Calculated properties

formula  symmetry  functional  field gradient Vzz (K) [×10²¹ V/m²]  field gradient's asymmetry (K)  quadrupole coupling size (K) [MHz]  highest NQR line (K) [MHz]  field gradient Vzz (Tl) [×10²¹ V/m²]  field gradient's asymmetry (Tl)
KTl2UCl8  P2/m, #10  r2SCAN+rVV10  -2.29  0.21  3.33  1.68  22.2  0.50